crystal  symmetry  method  remark  conduction-band effective mass [m_e]
In4GaAsP4  R3m  DFT-HSE06  -  0.08
zirconium germanate  Cmmm, No. 65  DFT-r2SCAN  -  0.40
MgCd3SeS3  R3m  LMBJ  -  0.26
Rb2ScCl5  P4/mmm  DFT-r2SCAN  doubtful  2.68
Ba1 Mg1 O2  P4/nmm, No. 129  r2SCAN-L  -  0.54
Al2 Ba1 O6 Sn1  P-3m1, No. 164  optB88-vdW  -  0.41
Al1 Mg1 Nb1 O6 Sr1  F-43m, No. 216  DFT-r2SCAN  -  0.41
At2 H4 Li3 Na3  C222, No. 21  r2SCAN+D3(BJ)  -  0.48
As1 La2 O8 V1  I-4m2, No. 119  mBJ  -  3.36
BaCa2Ta2O8  R3m  r2SCAN+D3(BJ)  -  0.47
Mg2 S3 Se1 Sr2  Pmm2, No. 25  DFT-r2SCAN  -  0.47
Al1 Ga2 N4 Sc1  P3m1, No. 156  DFT-PBEsol  -  0.24
strontium hexafluoroplumbate  R-3, No. 148  DFT-HSE06  -  0.90
Be6 S2 Se5 Zn1  R3m, No. 160  DFT-r2SCAN  -  0.36
KTaF6  R-3m  DFT-PBEsol  -  6.09
Cu3 S2 Tl1  P-3m1, No. 164  HLE16  -  0.44